Simulation summary

At the HSE06 ΔSCF on r2SCAN+rVV10 geometries level, a surface In atom (bonded to 4 O, and to O of the adsorbate; 1.2 Å below the adsorbate-free surface's top heavy atom) beside reacted hexafluoroacetylacetone (enol) (split into C5HF6O2 (on In and Zn) and H (on O)) on pristine surface of amorphous InGaZnO₄ (θ = 0.86 nm⁻²) (remark: its lab check passed, but had no case like this; one small patch, and a learned potential made the glass; its calibration, in a metal, may not carry over; other products may be lower) shows an In 3d5/2 BE (vs. E_vac of the adsorbate-free surface, one-point calibration to experiment) of 451.08 eV.